hafnium silicate(010) (space group Cmmm), thickness t = 13.0 Å; PBE; computed E$_{g}$ (direct): 1.474 eV
Mo2S3Se (space group P21/m), sheet, 3 layers; LDA; computed E$_{g}$ (direct): 1.414 eV
Lu1 O3 Y1 (space group P3m1); HSE06@PBE; computed E$_{g}$ (direct): 6.268 eV
alpha-GeTe (space group R3m), (11-20) surface, 6.3 Å film; PBE0@PBE; computed E$_{g}$ (direct): 1.674 eV
β-NaS (space group P63/mmc), (11-20) surface, 6.7 Å film; HSE06; computed E$_{g}$ (direct): 2.486 eV
h-magnesium oxide(10$\bar{1}$0) (space group P6$_{3}$/mmc), thickness t = 9.1 Å; HSE06; computed E$_{g}$ (direct): 4.453 eV; vs expt.: bulk MgO (magnesia, Fm-3m): band gap 7.8 eV
manganese disulfide (space group P$\bar{1}$); LDA+U; computed E$_{g}$ (direct): 0.283 eV
Al2 As2 Ga1 Sb1(100) (space group I$\bar{4}$m2), thickness t = 4.2 Å; r²SCAN; computed E$_{g}$ (direct): 1.498 eV